DFT results

AlBAs2 in R3m, +3.6% uniaxial strain along [1-100] / PBE (remark: doubtful: the gap is so narrow that the bands may be crossed or inverted) / calculated band gap 0.14 eV